Calculated properties

| compound | space group | case | functional | remark | result |
|---|---|---|---|---|---|
| gas-phase reaction HCl + cyclo[NHSiH2NHSiH2] → NH2SiH2NHSiH2Cl | - | second reactant: a molecular model of a silazane ring of two Si; surface modeled: silicon nitride | ωB97M-V//ωB97X-D3(BJ) | - | transmission coefficient κ (Eckart tunneling, highest TS, 100 °C) 1; transmission coefficient κ (Eckart tunneling, highest TS, 200 °C) 1; transmission coefficient κ (Eckart tunneling, highest TS, 300 °C) 1; transmission coefficient κ (Eckart tunneling, highest TS, 400 °C) 1 |
| non-crystalline Hf2Si2O5N2 | - | reaction Hf-N + NH3 → Hf-NH2 + H-N of one molecule with one Hf-N bond, at one 2.01 Å bond picked for a low transition state and for a low product, with the attacked Hf bonded to 4 O and 2 N, and the leaving N to 2 Si and 1 Hf at angles of 121° and 138° to the bond | transition-state theory on r²SCAN+rVV10 | not checked against measurements; a learned potential made the glass; other bonds change too; the search is unsure in glasses with a metal; includes the molecule's move from another atom, where it may react more easily; rough, as the saddle's unstable mode wasn't resolved; the attacked bond doesn't fully break; a higher saddle may lie on the way; no tunnelling or back reaction | log₁₀ k (k in s⁻¹, from the reactant complex, 400 °C) 4.3; log₁₀ k (k in s⁻¹, from the reactant complex, 900 °C) 7.8 |
| a-InGaZnO4 (cooling rate 3 K/ps) | - | Ga atom (with a share of the trapped electrons; neighbours O at 1.86, 1.88 and 2.18 Å; nearest metal Zn at 2.44 Å; 1.67 Å from the defect) at an O vacancy holding one H (charge -1; as H on metal; the missing O was bonded to 1 In, 1 Ga and 2 Zn; nearest metals Ga at 1.7 Å, Zn at 1.9 Å, In at 2.4 Å, Zn at 2.5 Å and Ga at 3.5 Å) | HSE06 on r²SCAN geometries | such values missed their lab check; a learned potential made the glass; it may ionize in a larger cell; metals trap two of the electrons, and in HSE06 such forms are almost never as stable as charge +1 | ⁷¹Ga quadrupolar coupling constant C_Q 33.5 MHz; quadrupolar asymmetry 0.59 |
| YAl3N4 | Cm | Ta on Al's site, an ordered alloy, on the 2a site with 4 N neighbours at a mean 1.95 Å, with the pure elements as reservoirs | HSE06 | a hybrid suits this metal reservoir poorly; not checked against measurements | formation energy with the Fermi level at midgap -0.16 eV; most stable charge state with the Fermi level at midgap 2 e; charge-state +2 formation energy (EF at the VB maximum) -3.90 eV; charge-state +1 formation energy (EF at the VB maximum) -0.99 eV; charge-state 0 formation energy (EF at the VB maximum) 2.35 eV; charge-state -1 formation energy (EF at the VB maximum) 6.04 eV |
| amorphous In-Ga-Zn-O (In:Ga:Zn = 1:2:1) | - | O atom (bonded to 3 In; to 4 In without the defect; 3.33 Å from the defect) at an O vacancy (charge 0; the missing O was bonded to 3 In and 1 Ga; nearest metals In at 1.3 Å, Ga at 2.0 Å, In at 2.4 Å, In at 2.5 Å and Zn at 3.1 Å) | r²SCAN | not checked against measurements; a learned potential made the glass; with the core hole its sign may differ | initial-state oxygen 1s core-electron binding energy minus its mean value in the film without defects -0.17 eV; initial-state chemical shift of the O 1s XPS binding energy from the same atom's defect-free value -0.07 eV |
| a free-standing (111) film of 5 cation layers cut from polar orthorhombic (Pca21) HfO2 | - | polar axis c, with 1 × (O²⁻ added on the positive face and O²⁻ taken off on the negative face) per 45 Å² cell | r²SCAN+rVV10 | not checked against measurements | average bond distance in metal layer 1 counting from the positively polarised surface 2.097 angstrom; average bond distance in metal layer 2 counting from the positively polarised surface 2.135 angstrom; average bond distance in metal layer 3 counting from the positively polarised surface 2.155 angstrom; average bond distance in metal layer 4 counting from the positively polarised surface 2.128 angstrom; average bond distance in metal layer 5 counting from the positively polarised surface 2.085 angstrom |
| ZnO (zinc monoxide) | - | indium–vacancy complex (In(Zn)–V(O)), in the q = +1 charge state | r²SCAN | such values missed their lab check, which had only other elements | Zn 2p binding-energy shift from the defect-free crystal in the initial-state approximation (average of 3 atoms 2.4 Å from the defect center) 1.41 eV; initial-state Zn 2p BE shift vs. pristine bulk (one atom, 3.2 Å from defect center) 0.49 eV |
| thermal Mo ALD on Mo(110) (Mo(acac)3 + O2) | - | doses: 10 Pa for 2 s then 100 Pa for 10 s, with 5 s purges, acac: acetylacetonate | a mean-field microkinetic model on optB88-vdW//rev-vdW-DF2 (worse than guessing on published processes) | this model missed its lab check; the precursor already loosens a ligand as it lands; the model has no sink for the precursor's carbon, so any that stays limits growth; saturation is unsure, as dense layers rebuild the surface; no growth of Mo, with solid MoO2 favoured; that may be false, as this functional puts deposition too far uphill | net per-cycle Mo growth at 100 °C 0.00 atoms/nm²; net per-cycle Mo growth at 200 °C 0.00 atoms/nm²; net per-cycle Mo growth at 300 °C 0.00 atoms/nm² |